First-principles data

| Compound | System | Functional | Remark | d(W–C) at the TS (bond cleaved) [Å] | Lower bound on the magnitude of the imaginary frequency at the transition state [cm⁻¹] |
|---|---|---|---|---|---|
| Re(0001) surface, no adsorbates or surface termination groups | reaction W(CO)6 → W(CO)5* + CO* (dissociative adsorption), 1.05 nm² surface cell | r2SCAN+rVV10 | the saddle may be that of another motion | 2.24 | 35 |